Computed values

formula  space group  system  theory  computed band gap Eg [eV]
CdIn₂GeN₄  #121  lattice parameters set to ZnIn₂GeN₄ values  hybrid DFT (HSE06)  1.5